Task: estimate the HSE06+D3 result for GeBr4 (space group C2/c).
Answer: mean distance from the Br site to its first shell of neighbours 2.277 Å

Q: What does PBEsol give for monoclinic Cs2PuO2Br4 (space group C2/m, no. 12)?
A: The mean distance from the Br site to its first shell of neighbours is 2.780 Å.